According to r²SCAN, Li<sub>3</sub>GaI<sub>4</sub> [I4/mmm] has a relative permittivity ε<sub>r</sub> (electronic contribution, averaged over directions) of 5.147 and a directionally averaged long-wavelength refractive index of 2.269.